Calculated properties

Task: estimate the DFT-r2SCAN result for KGaSnSe4 (P2).
Answer: formation energy from the elements -0.8 eV atom⁻¹

Task: estimate the r2SCAN+rVV10 result for Hg3MnTe2Cl4 (C2/m).
Answer: formation energy from the elements -0.9 eV atom⁻¹

Q: What does r2SCAN+U+rVV10 give for Sr3FeO5 (Immm)?
A: The formation energy from the elements is -2.6 eV atom⁻¹.

Q: What does DFT-PBE give for PdPb5Bi4 (I-4)?
A: The formation energy from the elements is 0.0 eV atom⁻¹.